First-principles data

W2HfSnSe8 (tungsten hafnium tin selenide) in C2/m by PET-MAD-S 1.6 (machine-learned potential) -> minimum optical phonon frequency ω_min at the Γ point (imaginary modes negative) -134.9 cm^-1
InGaS2 in R3m by PBE+D3(BJ) -> minimum optical phonon frequency ω_min at the Γ point (imaginary modes negative) 55.60 cm^-1
MgCdZnTe3 (magnesium cadmium zinc telluride) in P3m1, -0.5% biaxial strain in the (0001) plane by DFT-PBE -> minimum optical phonon frequency ω_min at the Γ point (imaginary modes negative) 28.76 cm^-1
cubic BiLi3 by DFT-r2SCAN -> minimum optical phonon frequency ω_min at the Γ point (imaginary modes negative) 154.0 cm^-1
FeAlO3 (iron aluminum oxide) in R32 by MACE-MPA-0 (machine-learned potential) (remark: not the ground state) -> minimum optical phonon frequency ω_min at the Γ point (imaginary modes negative) 146.2 cm^-1
SnNb2CGe2 in I-4m2 by PET-OMAD-S (machine-learned potential) -> minimum optical phonon frequency ω_min at the Γ point (imaginary modes negative) 49.45 cm^-1
GeTi3O8 in P312, -4.5% uniaxial strain along [0001] by DFT-r2SCAN -> minimum optical phonon frequency ω_min at the Γ point (imaginary modes negative) -77.54 cm^-1
MgHg4O5 (magnesium mercury oxide) in R3m by DFT (LDA) -> minimum optical phonon frequency ω_min at the Γ point (imaginary modes negative) -34.95 cm^-1
BaCTeZn2 in P3m1 by DFT-PBE -> minimum optical phonon frequency ω_min at the Γ point (imaginary modes negative) 60.13 cm^-1
fluorite-type CoSi2 by PW91 -> minimum optical phonon frequency ω_min at the Γ point (imaginary modes negative) 319.3 cm^-1
MoSSe in P-6m2, -0.5% uniaxial strain along [0001] by GFN1-xTB (tight binding) (remark: doubtful: it relaxed to a cell whose proportions differ from the given one's by over 8%) -> minimum optical phonon frequency ω_min at the Γ point (imaginary modes negative) 20.14 cm^-1
ZnTe (zinc telluride) in P6422 by DFT-PBE -> minimum optical phonon frequency ω_min at the Γ point (imaginary modes negative) 48.81 cm^-1
SSeZr in P3m1, -1.2% uniaxial strain along [11-20] by PET-OMAD-S+D3(BJ) (machine-learned potential) -> minimum optical phonon frequency ω_min at the Γ point (imaginary modes negative) 127.2 cm^-1
hexagonal Li3Sb by optB88-vdW -> minimum optical phonon frequency ω_min at the Γ point (imaginary modes negative) 54.55 cm^-1
LuAlO3 (lutetium aluminum oxide) in R3m by DFT-PBE -> minimum optical phonon frequency ω_min at the Γ point (imaginary modes negative) 169.5 cm^-1
orthorhombic FeSe2, +3% uniaxial strain along [001] by DFT (LDA) (remark: doubtful) -> minimum optical phonon frequency ω_min at the Γ point (imaginary modes negative) 156.2 cm^-1
delafossite AgInO2 in R-3m by DFT (LDA) -> minimum optical phonon frequency ω_min at the Γ point (imaginary modes negative) 87.80 cm^-1
SnPbGe2 (tin lead germanide) in R3m by DFT-PBE -> minimum optical phonon frequency ω_min at the Γ point (imaginary modes negative) 34.92 cm^-1
BiSSbTe2 in R3m by DFT (LDA) -> minimum optical phonon frequency ω_min at the Γ point (imaginary modes negative) 52.16 cm^-1
W-Ru-Co compound WRuCo6 in P-6m2 by MACE-MPA-0 (machine-learned potential) -> minimum optical phonon frequency ω_min at the Γ point (imaginary modes negative) 112.4 cm^-1
Pt-Be-Ag compound Pt2BeAg in Fm-3m by SevenNet-0 (machine-learned potential) -> minimum optical phonon frequency ω_min at the Γ point (imaginary modes negative) 76.71 cm^-1
Ge2N8Si3Sn in Pm, at 10 GPa by DFT-PBEsol -> minimum optical phonon frequency ω_min at the Γ point (imaginary modes negative) 68.46 cm^-1, relative permittivity εr (electronic contribution, averaged over directions) 5.062, n_avg (long-wavelength limit, mean over directions) 2.250
Ba2FN in P-3m1 by DFT-PBE -> minimum optical phonon frequency ω_min at the Γ point (imaginary modes negative) 73.69 cm^-1, relative permittivity εr (electronic contribution, averaged over directions) 5.706, n_avg (long-wavelength limit, mean over directions) 2.389
Au-Cd compound Au3Cd2 in P-3m1 by SevenNet-0 (machine-learned potential) -> minimum optical phonon frequency ω_min at the Γ point (imaginary modes negative) 37.82 cm^-1
OSiTi2 in Cmmm by MACE-MPA-0 (machine-learned potential) (remark: doubtful: it relaxed to a cell whose proportions differ from the given one's by over 8%) -> minimum optical phonon frequency ω_min at the Γ point (imaginary modes negative) -131.9 cm^-1
Ga2AlAs3 in Imm2, +2% biaxial strain in the (001) plane by GFN1-xTB (tight binding) -> minimum optical phonon frequency ω_min at the Γ point (imaginary modes negative) 63.66 cm^-1
HfSe2 (hafnium selenide), nanosheet, +2.4% uniaxial strain in its plane, at right angles to a shortest lattice vector, other dimensions held by DFT-PBE -> minimum optical phonon frequency ω_min at the Γ point (imaginary modes negative) 86.89 cm^-1
GaBAsSb in R3m by SevenNet-l3i5 (machine-learned potential) -> minimum optical phonon frequency ω_min at the Γ point (imaginary modes negative) 73.80 cm^-1
In2SeTe in R3m by vdW-DF-C09 -> minimum optical phonon frequency ω_min at the Γ point (imaginary modes negative) 33.24 cm^-1
Fe-Co-Pd-Ni compound FeCo3PdNi3 in P-4m2 by SevenNet-0 (machine-learned potential) -> minimum optical phonon frequency ω_min at the Γ point (imaginary modes negative) 108.5 cm^-1
Pb2SSe in R-3m by DFT-PBE -> minimum optical phonon frequency ω_min at the Γ point (imaginary modes negative) 33.27 cm^-1
anatase O2Ti, -2.25% uniaxial strain along [001] by PET-OMat-S (machine-learned potential) -> minimum optical phonon frequency ω_min at the Γ point (imaginary modes negative) 92.04 cm^-1